We ran DFT-PBE on rhombohedral PbCdSSe [R3m] (-2% uniaxial strain parallel to [0001]) and found that its V/N is 24.9 Å³ per atom.

When rhombohedral Ge3SiC [R3m] (-1% uniaxial strain parallel to [0001]) is calculated with DFT-PBEsol, the mean strain normal to the load axis is 0.207 %.

We ran DFT-PBEsol on cubic NbW [Pm-3m] and found that its D(E) averaged from about 0.2 eV below to about 0.2 eV above EF is 0.609 states/eV per atom and its Fermi-surface average of vF is 7.919 10⁵ m/s.

When HgZn2Pb [F-43m] is calculated with DFT-PBE, the formation energy from the elements is 0.23 eV atom⁻¹.